Calculations on the gas-phase reaction Ti(tBu)Cl3 → TiHCl3 + Me2C=CH2 with transition-state theory on PBE0-D3(BJ) (remark: not checked against measurements; the saddle lies below the separated products) yield a log10 of the high-pressure rate constant in s⁻¹ (200 °C) of -2.2, a log10 of the high-pressure rate constant in s⁻¹ (300 °C) of 0.5 and a log10 of the high-pressure rate constant in s⁻¹ (400 °C) of 2.4.

With harmonic transition-state theory on rev-vdW-DF2, we obtain for the elementary step Ta(CH$_{2}$)(CH$_{3}$)$_{2}$Cl$_{2}$* + * → Ta(CH$_{3}$)$_{2}$Cl$_{2}$* + CH$_{2}$* on Si-terminated TaSi$_{2}$(10-12) (remark: this method missed its lab check on barriers; the surface itself rearranges; the barrier may be far too high, as the path may not begin at the reactant's lowest pose) a log10 of the backward rate constant in s⁻¹ (300 °C, per site at unit coverages) of 2.7.